Q: What does GGA-PBEsol give for IrCo5 (Cm)?
A: The net spin moment is 1.4 μB per atom.

Q: What does GGA-PBEsol give for the Cl_F defect in Rb2ScAgF6 (I4/mmm, #139) (1 of 18 replaced)?
A: The substitutional energy is 2.0 eV.

Q: What does HISS give for Hf2FeIn (P4/mmm, #123)?
A: The theoretical energy band gap is 0.0 eV.

Q: What does HISS+SOC give for a sheet of HfSeHBr (R3m) (3 layers) (remark: doubtful)?
A: The electron affinity (EA) is 6.4 eV.

Task: estimate the HSE result for Ag2HgGeSe2Te2(110) surface (Fmm2, #42) (15.3-Å-thick slab).
Answer: theoretical minimum direct band gap 1.391 eV

Task: estimate the HSE result for Ga substituting for Zn (site 2 of 3) in Sr2Zn4AlSn3 (C222) (1 in 12).
Answer: density of states N(E) averaged over approximately EF ± 0.4 eV 0.199 states/eV per atom

Task: estimate the SevenNet-0 (machine-learned potential) result for the Cu_Pb defect in PbZrO3 (lead(II) zirconate) (Imma, #74) (1 of 8 replaced).
Answer: substitutional energy 2.4 eV

Task: estimate the vdW-DF3-opt2 result for TaRh(001) surface (Pmma, #51) (14.3-Å-thick slab).
Answer: theoretical energy band gap 0.0 eV
Experiment gives bulk TaRh (phase not stated) a band gap of 0 eV (a metal, no gap).

Q: What does HSEsol give for a (11-20) slab of KZrTe2 (thickness t ≈ 8 Å (ordered-cell indices), Cs substitution at the outermost K sites)?
A: The WF is 3.0 eV.

Q: What does HSEsol give for SnPtO4 (Cmmm)?
A: The theoretical energy band gap is 1.4 eV.

Q: What does HISS give for Sb substituting for Be in BeCN2 (I-42d) (1 in 12) (remark: doubtful)?
A: The theoretical largest energy gap near the Fermi level is 2.295 eV.

Q: What does HISS give for Mg2STe(110) surface (I-42d, #122) (6.4-Å-thick slab)?
A: The theoretical minimum direct band gap is 3.665 eV.

Q: What does HSE give for the As_Te defect (next to 3 Cd and 1 Hg) in Cd5HgSe4Te2 (Cm, #8) (1 of 6 replaced)?
A: The substitutional energy is 1.7 eV.

Q: What does PET-OMAD-S (machine-learned potential) give for Zr3TiRh4(110) surface (P4/mmm, #123) (11.0-Å-thick slab)?
A: The surface energy σ is 1.6 J/m2.

Q: What does HSE give for β-bismuth iron oxide(100) surface (11.1-Å-thick slab) (remark: not the ground state)?
A: The valence band maximum below the vacuum level is 6.1 eV.

Q: What does r²SCAN give for Ga5Ge (Cmmm, #65)?
A: The theoretical energy band gap is 0.0 eV.

Q: What does GLLB-SC give for BeCdSe2 (Pna21)?
A: The theoretical minimum direct band gap is 3.127 eV.

Task: estimate the HSE result for the Cd_Al defect in Ta2AlC MAX phase (1 of 8 replaced).
Answer: substitutional energy 1.1 eV

Q: What does r²SCAN give for the neutral O_i defect in TaNb15 (Cmmm, #65) (supercell size: 32 atoms, chemical potential limit: Nb-rich)?
A: The energy of formation is -4.3 eV.

Task: estimate the GW (G0W0@r²SCAN) result for MgZnSi2N4 (I-4, #82).
Answer: theoretical energy band gap 4.8 eV

Task: estimate the GGA-PBEsol result for the (001) surface of HfNb2Mo8 (C2/m) (20.6 Å film).
Answer: surface energy σ 3.3 J/m2

Task: estimate the MACE-MPA-0 (machine-learned potential) result for the neutral V_C defect (next to 1 Ta and 5 Ti) in Ti5Ta3C4 (Cm, #8) (24-atom supercell, referenced to the pure elements).
Answer: energy of formation 2.6 eV

Task: estimate the GGA-PBEsol result for La4YSn3(100) surface (I4/mcm, #140) (12.4-Å-thick slab).
Answer: theoretical energy band gap 0.0 eV

Q: What does HSE give for Ir4Al3Sn3 (P2/m, #10)?
A: The cell volume per atom is 17 Å^3/atom.